DFT results

Q: What does MACE-MPA-0 (machine-learned potential) give for MgPt$_2$Sn (I4/mmm, tetragonal) (remark: doubtful: it relaxed to a cell whose proportions differ from the given one's by over 8%)?
A: The incompressibility is 122 GPa.